With HSE06 (partly with r2SCAN force constants) + T-matrix and Boltzmann transport, we obtain for Ti on Ga's site in zinc-blende GaAs (F-43m) (charge -1, 2 unpaired electrons, no free-carrier scattering) (remark: the same calculation in r2SCAN missed its lab check on dopants that give free carriers; the defect's scattering is probably a little low; leaves out scattering by the defect's spin or reorientation; from a small supercell, whose images affect the defect strongly) a n_defect for a 10% reduction in κL at 300 K of 1.6e+19 cm^-3 and a n_defect for a 50% reduction in κL at 300 K of 2.7e+20 cm^-3. With HSE06 (partly with r2SCAN force constants) + T-matrix and Boltzmann transport, we obtain for a sulfur substitutional in diamond-cubic Ge (Fd-3m) (charge state +2, free-carrier scattering neglected) (remark: the same calculation in r2SCAN missed its lab check on dopants that give free carriers; from a small supercell, whose images affect the defect strongly) a n_defect for a 10% reduction in κL at 300 K of 3.1e+19 cm^-3 and a n_defect for a 50% reduction in κL at 300 K of 4.5e+20 cm^-3. Calculations on germanium incorporated on the zirconium sublattice in monoclinic O2Zr (charge state 0, orientational average) with r2SCAN + T-matrix and Boltzmann transport (remark: this method missed its lab check; the host's anharmonic force constants fit less well than usual) yield a n_defect for a 10% reduction in κL at 300 K of 7.8e+19 cm^-3. Calculations on nitrogen incorporated on the oxygen sublattice in wurtzite OZn (P63mc) (charge q = 0, spin moment 1 μB, orientationally averaged) with r2SCAN + T-matrix and Boltzmann transport (remark: this method missed its lab check; leaves out scattering by the defect's spin or reorientation; the change in the bonds probably reaches beyond the atoms calculated) yield a n_defect for a 10% reduction in κL at 300 K of 7.3e+19 cm^-3 and a n_defect for a 50% reduction in κL at 300 K of 8.9e+20 cm^-3. With r2SCAN + T-matrix and Boltzmann transport, we obtain for Be on Ga's site in beta-Ga2O3 (C2/m) (tetrahedral Ga site, charge +1, no free-carrier scattering, averaged over directions) (remark: this method missed its lab check on dopants that give free carriers; the defect's scattering is probably a little low) a n_defect for a 10% reduction in κL at 300 K of 2.8e+19 cm^-3 and a n_defect for a 50% reduction in κL at 300 K of 4.4e+20 cm^-3. With r2SCAN + T-matrix and Boltzmann transport, we obtain for potassium incorporated on the indium sublattice in rhombohedral GaInO4Zn (R3m) (ordered structure, charge state -2, phonon-carrier scattering neglected, directionally averaged) (remark: this method missed its lab check on dopants that give free carriers; the defect's scattering is probably a little low; the real, disordered material conducts heat much less well) a n_defect for a 10% reduction in κL at 300 K of 7e+19 cm^-3. With HSE06 (partly with r2SCAN force constants) + T-matrix and Boltzmann transport, we obtain for phosphorus in an interstitial position in cubic AsB (F-43m) (charge state +1, free-carrier scattering neglected) (remark: the same calculation in r2SCAN missed its lab check on dopants that give free carriers; from a small supercell, whose images affect the defect strongly) a n_defect for a 10% reduction in κL at 300 K of 3.3e+17 cm^-3 and a n_defect for a 50% reduction in κL at 300 K of 3.4e+18 cm^-3.